Simulation summary

Crystal & Space group & Case & Theory & Remark & ΔEf [eV] \\
\hline
hexagonal Nb4InSiC2 & P-6m2, hexagonal & neutral Si antisite on the In site, 32-atom cell, chemical potentials of the pure elements & SG4 & doubtful: it includes the strain energy of another functional's geometry & 0.2 \\
Ni6GaAl5 & Cmmm & neutral Ga-on-Ni antisite (next to 6 Al and 2 Ga), 36-atom cell, from the pure elements & DFT-LDA & doubtful: it includes the strain energy of another functional's geometry & 1.6 \\